strontium tungsten oxide (SrW2O6) in C2/m, #12
functional: PBEsol
θ_D^el: 355.9 K